crystal  symmetry  method  result
CaMgGeCl₆  P4₂nm, #102  r2SCAN+rVV10  m_e* 0.75 m₀
Ti₈IrAl₂  Immm, #71  DFT-r2SCAN  magnetic moment 0.00 μB/atom